Simulation summary

| Formula | System | Theory | Remark | Result |
|---|---|---|---|---|
| bcc W(110) / δ-Ni2Si(010) junction | bottom-to-top order, 9:2 surface-cell match, maximum strain 2.1%, 6° twist between close-packed rows of successive crystals | PBEsol + Landauer transport | the same calculation in r2SCAN missed its lab check on sharp joins of pure metals; an idealized interface | area-normalized resistance 2.32 fΩ m²; mean reflection coefficient for electrons arriving from the bottom W layer 68.1 %; R̄ for electrons incident from the upper Ni<sub>2</sub>Si 61.0 %; Landauer–Büttiker conductance per unit area 0.2780 ×10¹⁵ S/m² |
| asymmetric 77° grain boundary in hexagonal close-packed ruthenium with boundary planes (9 -5 -4 -3)/(-3 8 -5 -7) | - | LAK + Landauer transport | the same calculation in r2SCAN missed its lab check | area-normalized resistance 0.713 fΩ m²; mean electron reflectivity seen from the (9 -5 -4 -3) grain 51.3 %; mean electron reflectivity seen from the (-3 8 -5 -7) grain 55.0 %; Landauer–Büttiker conductance per unit area 0.7463 ×10¹⁵ S/m² |
| the (11-27)[1-100] symmetric tilt grain boundary in hcp Hf | - | PBEsol + Landauer transport | the same calculation in r2SCAN missed its lab check; may depend on the cell's size | area-normalized resistance 2.14 fΩ m²; electron reflection coefficient R (mean) 56.0 %; Landauer–Büttiker conductance per unit area 0.2618 ×10¹⁵ S/m² |
| fcc Rh(111) / 4 atomic planes of W2N (fcc metal with ordered N in half of its octahedral holes)(001) / fcc Rh(111) junction | bottom/middle/top, surface cell ratio 15:5:15, ε<sub>max</sub> = 2%, in-plane rotation of close-packed rows between adjacent crystals 4° (lower interface), 4° (upper interface), leads co-oriented | PBEsol + Landauer transport | the same calculation in r2SCAN missed its lab check on sharp joins of pure metals; an idealized interface; a layer is distorted or partly rebuilt; a lower structure may exist | area-normalized resistance 2.49 fΩ m²; electron reflection coefficient R (mean) 84.7 %; Landauer–Büttiker conductance per unit area 0.3403 ×10¹⁵ S/m² |
| (11-24)[1-100] symmetric tilt GB in hcp Zr | - | PBEsol + Landauer transport | the same calculation in r2SCAN missed its lab check; a lower structure may exist; may depend on the cell's size; the boundary changed form in its last relaxation | area-normalized resistance 4.69 fΩ m²; electron reflection coefficient R (mean) 73.7 %; Landauer–Büttiker conductance per unit area 0.1569 ×10¹⁵ S/m² |
| bcc Mo(110) / bcc W(110) junction | listed bottom to top, strain ≤ 0.3%, close-packed rows parallel | PBEsol + Landauer transport | the same calculation in r2SCAN missed its lab check; an idealized interface | area-normalized resistance 0.257 fΩ m²; mean reflection coefficient for electrons arriving from the bottom Mo layer 31.8 %; mean electron reflectivity seen from the upper W 9.86 %; Landauer–Büttiker conductance per unit area 0.8110 ×10¹⁵ S/m² |
| Σ3 (111)[1-10] symmetric tilt grain boundary in CsCl-type RhAl | - | LAK + Landauer transport | the same calculation in r2SCAN missed its lab check on pure metals' clean boundaries; may not be converged | area-normalized resistance 1.22 fΩ m²; electron reflection coefficient R (mean) 33.0 %; Landauer–Büttiker conductance per unit area 0.2717 ×10¹⁵ S/m² |
| (11-23)[1-100] symmetric tilt GB in hcp Ti | - | r2SCAN + Landauer transport | this method missed its lab check; may depend on the cell's size; its magnetic state is unsure | area-normalized resistance 4.80 fΩ m²; electron reflection coefficient R (mean) 75.5 %; Landauer–Büttiker conductance per unit area 0.1573 ×10¹⁵ S/m² |
| fcc-Rh(111)/C40-TaSi<sub>2</sub>(0001) interface | layers bottom-up, 3:1 surface cells, max. strain 1.3%, close-packed directions parallel | LAK + Landauer transport | the same calculation in r2SCAN missed its lab check on sharp joins of pure metals; an idealized interface | area-normalized resistance 2.38 fΩ m²; mean reflection coefficient for electrons arriving from the bottom Rh layer 88.9 %; R̄ for electrons incident from the upper TaSi<sub>2</sub> 27.9 %; Landauer–Büttiker conductance per unit area 0.2453 ×10¹⁵ S/m² |
| Σ5 (310)[001] symmetric tilt grain boundary in CsCl-type RuAl | - | r2SCAN + Landauer transport | this method missed its lab check on pure metals' clean boundaries; may not be converged | area-normalized resistance 2.38 fΩ m²; electron reflection coefficient R (mean) 75.7 %; Landauer–Büttiker conductance per unit area 0.3176 ×10¹⁵ S/m² |
| the asymmetric 26.5° grain boundary (7 -12 4)/(-13 -6 2) (Σ19) in fcc Ir | - | r2SCAN + Landauer transport | this method missed its lab check | area-normalized resistance 0.609 fΩ m²; mean electron reflectivity seen from the (7 -12 4) grain 54.9 %; mean electron reflectivity seen from the (-13 -6 2) grain 55.7 %; Landauer–Büttiker conductance per unit area 0.9078 ×10¹⁵ S/m² |
| the Σ9 (221)[1-10] symmetric tilt grain boundary in fcc Cu | - | PBEsol + Landauer transport | the same calculation in r2SCAN missed its lab check | area-normalized resistance 0.245 fΩ m²; electron reflection coefficient R (mean) 21.9 %; Landauer–Büttiker conductance per unit area 0.8912 ×10¹⁵ S/m² |
| hcp Ru(0001) / C49 HfSi2(001) junction | bottom-to-top order, 17:4 surface-cell match, maximum strain 1.8%, 11° twist between close-packed rows of successive crystals | r2SCAN + Landauer transport | this method missed its lab check on sharp joins of pure metals; an idealized interface; may not be converged | area-normalized resistance 3.44 fΩ m²; mean reflection coefficient for electrons arriving from the bottom Ru layer 88.1 %; R̄ for electrons incident from the upper HfSi<sub>2</sub> 50.5 %; Landauer–Büttiker conductance per unit area 0.2013 ×10¹⁵ S/m² |
| MnP-type NiSi(010)–F–MnP-type NiSi(010) junction with 3.5 F atoms per nm² | bottom layer named first, in-plane close-packed directions parallel | LAK + Landauer transport | the same calculation in r2SCAN missed its lab check on sharp joins of pure metals; an idealized interface | area-normalized resistance 1.59 fΩ m²; electron reflection coefficient R (mean) 46.8 %; Landauer–Büttiker conductance per unit area 0.2946 ×10¹⁵ S/m² |
| asymmetric 82° (-1 3 -2)/(-1 0 1) boundary in a C54-type TiSi<sub>2</sub> bicrystal | axis convention a < b < c | PBEsol + Landauer transport | the same calculation in r2SCAN missed its lab check on pure metals' clean boundaries; a lower structure may exist; a form of nearly equal energy has another resistance | area-normalized resistance 2.01 fΩ m²; mean electron reflectivity seen from the (-1 3 -2) grain 55.6 %; mean electron reflectivity seen from the (-1 0 1) grain 56.7 %; Landauer–Büttiker conductance per unit area 0.2792 ×10¹⁵ S/m² |
| (211) twin boundary in C11b WSi<sub>2</sub> | - | PBEsol + spin-orbit coupling + Landauer transport | the same calculation in r2SCAN missed its lab check on pure metals' clean boundaries; sensitive to the cell, as the crystal has few channels | area-normalized resistance 12.1 fΩ m²; electron reflection coefficient R (mean) 62.7 %; Landauer–Büttiker conductance per unit area 0.05173 ×10¹⁵ S/m² |
| CsCl-type NiAl(110)–N–CsCl-type NiAl(110) junction with 6.9 N atoms per nm² | bottom layer named first, in-plane close-packed directions parallel | PBEsol + Landauer transport | the same calculation in r2SCAN missed its lab check on sharp joins of pure metals; an idealized interface; a lower structure may exist | area-normalized resistance 1.20 fΩ m²; electron reflection coefficient R (mean) 55.3 %; Landauer–Büttiker conductance per unit area 0.4605 ×10¹⁵ S/m² |
| the asymmetric 22.6° grain boundary (13 -11 3)/(7 13 -9) (Σ13) in fcc Rh | - | PBEsol + Landauer transport | the same calculation in r2SCAN missed its lab check | area-normalized resistance 0.405 fΩ m²; mean electron reflectivity seen from the (13 -11 3) grain 48.3 %; mean electron reflectivity seen from the (7 13 -9) grain 47.5 %; Landauer–Büttiker conductance per unit area 1.183 ×10¹⁵ S/m² |
| bcc Ta(110) / bcc W(110) junction | listed bottom to top, strain ≤ 2.1%, close-packed rows parallel | PBEsol + Landauer transport | the same calculation in r2SCAN missed its lab check; an idealized interface | area-normalized resistance 1.03 fΩ m²; mean reflection coefficient for electrons arriving from the bottom Ta layer 70.2 %; mean electron reflectivity seen from the upper W 40.0 %; Landauer–Büttiker conductance per unit area 0.5333 ×10¹⁵ S/m² |
| (0001) twin boundary in WC-type WC | - | PBEsol + spin-orbit coupling + Landauer transport | the same calculation in r2SCAN missed its lab check on pure metals' clean boundaries | area-normalized resistance 16.6 fΩ m²; electron reflection coefficient R (mean) 79.1 %; Landauer–Büttiker conductance per unit area 0.04759 ×10¹⁵ S/m² |
| (31-41) twin interface in hcp Os | - | PBEsol + spin-orbit coupling + Landauer transport | the same calculation in r2SCAN missed its lab check | area-normalized resistance 1.63 fΩ m²; electron reflection coefficient R (mean) 64.9 %; Landauer–Büttiker conductance per unit area 0.3987 ×10¹⁵ S/m² |
| Σ13 (431)[-111] symmetric tilt grain boundary in bcc W | - | PBEsol + spin-orbit coupling + Landauer transport | the same calculation in r2SCAN missed its lab check | area-normalized resistance 1.55 fΩ m²; electron reflection coefficient R (mean) 54.4 %; Landauer–Büttiker conductance per unit area 0.3510 ×10¹⁵ S/m² |
| hcp Ru(0001) / Si-terminated fluorite CoSi2(111) junction | layers bottom-up, 16:9 surface cells, max. strain 2.1%, close-packed directions parallel | PBEsol + Landauer transport | the same calculation in r2SCAN missed its lab check on sharp joins of pure metals; an idealized interface | area-normalized resistance 1.47 fΩ m²; mean reflection coefficient for electrons arriving from the bottom Ru layer 74.5 %; R̄ for electrons incident from the upper CoSi<sub>2</sub> 49.9 %; Landauer–Büttiker conductance per unit area 0.4224 ×10¹⁵ S/m² |
| the Σ13 (431)[-111] symmetric tilt grain boundary in L12 Al3Sc | - | LAK + Landauer transport | the same calculation in r2SCAN missed its lab check on pure metals' clean boundaries | area-normalized resistance 1.81 fΩ m²; electron reflection coefficient R (mean) 50.7 %; Landauer–Büttiker conductance per unit area 0.2795 ×10¹⁵ S/m² |